Formula & Space group & System & Functional & Remark & Highest optical phonon frequency at Γ [cm^-1] \\
\hline
Cd3Hg2S3Se2 & No. 160 & under biaxial strain of -1% in the (0001) plane & Stillinger-Weber (force field) & without LO-TO splitting & 372 \\